Simulation summary

Within r²SCAN, Pd<sub>12</sub>Au<sub>3</sub>Sb (P4/mmm) is found to have a saturation magnetisation μ_0M_s of 0.050 T and a spin polarisation P(E<sub>F</sub>) of -14 %. Within r²SCAN, V<sub>12</sub>AuGe<sub>3</sub> (Pmmm) is found to have a net magnetization of 0.00 μB/atom. Within r²SCAN, Pd<sub>8</sub>SnSb<sub>2</sub> (C2/m) is found to have a N(E<sub>F</sub>) of 0.37 per eV per atom. K<sub>2</sub>BaRhO<sub>4</sub> (I-4m2) was studied in r²SCAN, where its valence-band separation E<sub>v1</sub> − E<sub>v2</sub> within the VBM spin channel equals 0.28 eV. ScTiCu<sub>4</sub>ZnGa (P4/mmm) was studied in r²SCAN, where its 3d orbital population per Sc atom (occupied states) equals 2.1, its scandium 3d band centre (filled states only, Fermi level at zero) equals -2.25 eV, its 3d orbital population per Ti atom (occupied states) equals 3.2, its titanium 3d band centre (filled states only, Fermi level at zero) equals -1.95 eV, its 3d orbital population per Cu atom (occupied states) equals 9.7 and its copper 3d band centre (filled states only, Fermi level at zero) equals -3.46 eV. iron indium selenide (I-4) was studied in r2SCAN+rVV10, where its valence-band separation E<sub>v1</sub> − E<sub>v2</sub> within the VBM spin channel equals 0.87 eV. NaLuPo2 (R-3m) was studied in r2SCAN+rVV10, where its electron effective mass in the ab plane equals 0.37 m₀ and its electron effective mass along the c axis equals 0.80 m₀. Within r²SCAN, AgAu<sub>3</sub>Ga<sub>2</sub> (C2/c) is found to have an interband part of Im ε(ω) at a photon energy of 3 eV of 8.6 and an interband part of Im ε(ω) at a photon energy of 5 eV of 4.6. Within r²SCAN, PrPd3S4 (Pm-3n) is found to have a ħω_p (intraband, unscreened) of 2.45 eV, an energy of the lowest-lying plasmon of 18.76 eV, a solar absorptance α<sub>s</sub> (opaque) of 62 %, a daylight transmission at 10 nm thickness of 37 % and a mean imaginary part of the interband dielectric function from 800 to 2500 nm of 7.4. Within r²SCAN, MgAs<sub>2</sub>Se<sub>4</sub> (R-3m) is found to have a r²SCAN bandgap excluding SOC of 0.89 eV. Cu3Ag (P21/m) was studied in r²SCAN, where its average Bader volume of Cu equals 12.0 Å^3 and its average Bader volume of Ag equals 16.0 Å^3. Within r2SCAN shifted to the HSE06 gap + SOC, CdAt<sub>2</sub> (P-3m1) is found to have a real part of the refractive index at 589 nm with the electric field perpendicular to c of 3.02 and a n (E ∥ c, λ = 589 nm) of 3.03. Within r²SCAN, Y<sub>2</sub>CoPt<sub>3</sub>Si<sub>4</sub> (P-4m2) is found to have a log-log slope of magnetic moment versus volume of 2.01 and a K of 159 GPa. Within r²SCAN, NbFe<sub>9</sub>Al<sub>2</sub> (P4/mmm) is found to have a reflectance at 450 nm of 57 %, a reflectance at 550 nm of 61 %, a reflectance at 633 nm of 63 % and a reflectance at 650 nm of 63 %. Within r2SCAN+rVV10, CsPbScI<sub>6</sub> (P312) is found to have an energy separation ΔE to the next valence band of 0.26 eV. Within r²SCAN, Gd<sub>3</sub>Al<sub>4</sub>CmO<sub>12</sub> (Pm) is found to have a distance between the nearest aluminum and oxygen atoms of 1.90 angstrom, a distance between the nearest gadolinium and oxygen atoms of 2.30 angstrom and a Cm–O nearest-neighbor distance of 2.34 angstrom. La<sub>2</sub>Sc<sub>2</sub>CBi<sub>2</sub> (I4/mmm) was studied in r2SCAN+rVV10, where its reflectance at 450 nm equals 40 %, its reflectance at 550 nm equals 37 %, its reflectance at 633 nm equals 34 % and its reflectance at 650 nm equals 34 %. Within r2SCAN+U, Na<sub>2</sub>ZnCoF<sub>7</sub> (Imma) is found to have a formation energy from the elements of -2.61 eV atom⁻¹. Within r2SCAN+rVV10 shifted to the HSE06 gap, K<sub>2</sub>ReOBr<sub>5</sub> (I4mm) is found to have a long-wavelength index of refraction of 1.95, an optical dielectric constant of 3.80, a n(589 nm) of 2.05, a Δn (long-wavelength limit) of 0.042, an optical anisotropy Δn (589 nm) of 0.079 and a photon energy at which the direct absorption coefficient reaches 1 μm⁻¹ of 2.61 eV. Ca<sub>2</sub>Pt<sub>4</sub>GaSi<sub>3</sub> (P-4m2) was studied in r²SCAN, where its ρλ along the worst axis equals 38.9 ×10⁻¹⁶ Ω m². Within r²SCAN, Ba2PdPt4Ge3 (P-4m2) is found to have an intraband plasma frequency of 3.94 eV, a root-mean-square Fermi velocity of 4.91 ×10⁵ m/s, a product of resistivity and mean free path of 16.2 ×10⁻¹⁶ Ω m², a lowest Drude plasma frequency of 2.26 eV, a largest principal plasma frequency of 4.55 eV and a resistivity × MFP along the best axis of 12.4 ×10⁻¹⁶ Ω m². Mg3Rh2 (I4/mmm) was studied in r²SCAN, where its volume equals 15.9 Å^3/atom. Li<sub>2</sub>WSi<sub>2</sub>O<sub>7</sub> (P-1) was studied in r2SCAN+U, where its m<sub>e</sub>* equals 41.00 m₀. BaGdNiFeO<sub>5</sub> (P4mm) was studied in r2SCAN+U, where its V<sub>zz</sub> at the Fe nucleus equals 1.55 ×10²¹ V/m² and its η of the EFG at Fe equals 0.02.